Simulation summary

[PBEsol] layered hexagonal phase of ZnO with gallium on 12.5% of the cation sites and a compensating cation-vacancy concentration of 6.25% of those sites, constrained to stay flat, stress-free, one quasi-random Zn39Ga6O48 cell (remark: not checked against measurements): energy relative to the wurtzite phase = 76.5 meV per formula unit
[PBEsol] layered hexagonal AlN co-doped with 12.5 cat% B and 12.5 cat% Gd, held flat, stress-free, one quasi-random Al36B6Gd6N48 cell (remark: not checked against measurements): energy relative to the wurtzite phase = 255.9 meV per formula unit
[LDA] (Ti, C)-codoped zb-Al0.67Sc0.33N (Ti on 8.33% of cation sites, C on 8.33% of anion sites), stress-free, one quasi-random Al28Sc16Ti4C4N44 cell (remark: not checked against measurements): energy relative to the wurtzite phase = 133.8 meV per formula unit
[r2SCAN] zinc blende AlN with Sr on 12.5% of the cation sites and Ge on 12.5% of the cation sites, stress-free, one quasi-random Al36Sr6Ge6N48 cell (remark: not checked against measurements): energy relative to the wurtzite phase = 32.8 meV per formula unit